r2SCAN+rVV10 gives C5Me5H adsorbed on α-cristobalite SiO2(101) with 4.9 single silanols per nm² (coverage 0.61 per nm², intact) (remark: this method missed its lab check) an adsorption energy (negative if bound) of -0.86 eV.